Calculated properties

According to Hartree-Fock, Nb_Zr in thallium zirconium bromide Tl2ZrBr6 in R-3 (1 of 4 replaced) has a net spin moment of the cell of 1 μB and a largest spin moment on one atom of 0.878 μB. According to GGA-PBEsol, V_Sc^{0} (site 4 of 4) in ordered Sc0.625In0.375N in Fmm2 (32-atom host supercell) (remark: doubtful: the moment doesn't fit the electron count, so bands are partly filled on this k-mesh) has a net spin moment of the cell of 1.488 μB and a largest spin moment on one atom of 0.162 μB. At the GGA-PBEsol level, La substituting for Eu in EuHCl in P4/nmm (1 in 8) (remark: doubtful) shows a net spin moment of the cell of 49.11 μB and a largest spin moment on one atom of 6.635 μB. According to GGA-PBEsol, As_O (site 4 of 5) in strontium pyrotantalate in Cmcm (1 of 28 replaced) has a net spin moment of the cell of 1 μB and a largest spin moment on one atom of 0.403 μB.